First-principles data

r²SCAN-D4//ωB97X-D3(BJ) run on gaseous GeMeCl2, name: dichloro(methyl)germanium (remark: not checked against measurements) finished: ionisation energy (vertical) = 8.76 eV, adiabatic ionization energy (AIE) = 7.75 eV, VEA = 1.87 eV, EA_ad = 2.75 eV, vertical detachment energy of the anion = 3.29 eV
B2GP-PLYP-D3(BJ)//ωB97X-D3(BJ) run on gaseous GaCl2(NEtMe), name: dichloro(ethylmethylamido)gallium finished: ionisation energy (vertical) = 8.73 eV
r²SCAN-D4//ωB97X-D3(BJ) run on gaseous Cu(acac), name: (acetylacetonato)copper (remark: not checked against measurements; the double hybrid and the other functionals disagree) finished: ionisation energy (vertical) = 7.57 eV, adiabatic ionization energy (AIE) = 7.26 eV
B2GP-PLYP-D3(BJ)//ωB97X-D3(BJ) run on gaseous MnH, name: manganese monohydride (remark: not checked against measurements; a ground state's spin is unsure) finished: ionisation energy (vertical) = 7.06 eV, adiabatic ionization energy (AIE) = 6.99 eV, VEA = 0.67 eV, EA_ad = 0.70 eV
PBE0-D3(BJ)//ωB97X-D3(BJ) run on gaseous WI3, name: tungsten triiodide (remark: not checked against measurements) finished: ionisation energy (vertical) = 7.65 eV, EA_ad = 2.33 eV
ωB97M-V//ωB97X-D3(BJ) run on gaseous W(NH2), name: amidotungsten (remark: not checked against measurements; a ground state's spin is unsure) finished: ionisation energy (vertical) = 6.98 eV, adiabatic ionization energy (AIE) = 6.98 eV, VEA = 0.41 eV, EA_ad = 0.52 eV
PBE0-D3(BJ)//ωB97X-D3(BJ) run on gaseous NbOBr, name: bromooxoniobium (remark: not checked against measurements) finished: ionisation energy (vertical) = 7.98 eV, adiabatic ionization energy (AIE) = 7.84 eV, VEA = 1.55 eV, EA_ad = 1.73 eV, vertical detachment energy of the anion = 1.90 eV
r²SCAN-D4//ωB97X-D3(BJ) run on gaseous RuO2(OH), name: hydroxodioxoruthenium (remark: not checked against measurements; the double hybrid and the other functionals disagree) finished: ionisation energy (vertical) = 10.02 eV